Simulation summary

Hf3 Ru4 Zr1 (C2/m, no. 12) by HSE (remark: doubtful: it includes the strain energy of another functional's geometry) -> energy relative to the Pmmm ordering -0.095 meV per atom
Lu2Pt2O7 (Fd-3m), -3.6% biaxial strain in the (111) plane by HSE06+BSE (remark: doubtful) -> EB of the lowest-lying direct exciton 0.845 eV